Calculated properties

## GeSiO4 (100) [No. 113], 8.6 Å film
vdW-DF-C09 results
IP: 8.39 eV

## Zr3CN2 [No. 139]
DFT (PBE) results
lattice parameter a: 3.273 Å
c-axis lattice parameter: 13.96 Å
density: 6.970 g/cc
mean nearest-neighbor separation: 2.303 Å
minimum nearest-neighbour distance: 2.292 Å